Calculated properties

atomic bromine adsorbed on tetragonal MoSi2(112) with Si termination was studied in detailed balance with unit sticking on optB88-vdW//rev-vdW-DF2 (remark: the same calculation in rev-vdW-DF2 missed its lab check on binding energies), where its log10 k_des(200 °C) in s⁻¹ equals -20.3, its log10 k_des(300 °C) in s⁻¹ equals -14.4 and its log10 k_des(400 °C) in s⁻¹ equals -10.2.